Calculated properties

Within DFT (r2SCAN), an O atom (bonded to 2 In and 1 Ga; 2.99 Å from the defect) at an O vacancy (charge +2; the missing O was bonded to 1 In, 1 Ga and 1 Zn; nearest metals In at 2.4 Å, Zn at 2.5 Å, Ga at 3.0 Å, Ga at 3.4 Å and Zn at 3.8 Å) in amorphous InGaZnO$_{4}$ with a low mass density of 4.75 g cm⁻³ (remark: not checked against measurements; a learned potential made the glass; includes a lasting rearrangement of the glass; without the cell's charged background, about 0.2 eV higher per unit of positive charge; with the core hole its sign may differ) is found to have a ΔE$_{B}$(O 1s, initial state) with respect to the pristine-film O average of -0.17 eV and a change in the atom's initial-state O 1s binding energy on introducing the defect of -0.05 eV. The reaction O-H* + (O)2ZrCl2* → (O)3ZrCl* + HCl (later ligand exchange; following O-H* + ZrCl4 → O-ZrCl3* + HCl and then O-H* + O-ZrCl3* → (O)2ZrCl2* + HCl; the grafted Zr is bonded to two O and one OH of the surface) on OH-covered a-SiO$_{2}$ with 4.1 OH nm⁻² (slab model with a 1.45 nm² lateral cell) was studied in transition-state theory on RPBE//r²SCAN+rVV10 (remark: r2SCAN+rVV10 missed its lab check on barriers; one patch of a glass that a learned potential made; the products lie above the transition state), where its log10 of the rate coefficient for crossing the barrier, in s⁻¹, at 100 °C equals 2.9, its log10 of the rate coefficient for crossing the barrier, in s⁻¹, at 200 °C equals 5.1, its log10 of the rate coefficient for crossing the barrier, in s⁻¹, at 300 °C equals 6.6 and its log10 of the rate coefficient for crossing the barrier, in s⁻¹, at 400 °C equals 7.6.